rhombohedral NiRu(10-10) (#166), 3.8 Å film / MACE-MPA-0 (machine-learned potential) / surface energy 2.28 J/m2
rhombohedral AsPSiZn(11-20) (#160), 9.7 Å film / MS2 (remark: doubtful: it includes the strain energy of another functional's geometry) / surface energy 0.55 J/m2
trigonal ordered InAs0.5Sb0.5(11-20) (#156), 6.7 Å film / DFT-PBEsol / surface energy 0.44 J/m2
orthorhombic BaHfTe3(1 0 0) (#62), 16.1 Å film / PET-OMat-S (machine-learned potential) / surface energy 0.28 J/m2